Computed values

compound  space group  system  functional  VBM depth below vacuum [eV]
ZnIn₂SnAs₄  I4̄2m  (102) face  r²SCAN+rVV10  5.06